With DFT (r2SCAN), we obtain for cleavage on the (01-12) plane of Sb (R-3m) (A7 structure, cut between atomic planes 2.92 Å apart) a rigid decohesion energy at an opening of 1.05 Å of 0.600 J m-2, a rigid decohesion energy at an opening of 1.4 Å of 0.741 J m-2, a rigid decohesion energy at an opening of 1.9 Å of 0.855 J m-2, a rigid decohesion energy at an opening of 2.6 Å of 0.922 J m-2, a rigid decohesion energy at an opening of 3.6 Å of 0.948 J m-2 and an energy per unit area to pull the two halves far apart without relaxation of 0.955 J m-2.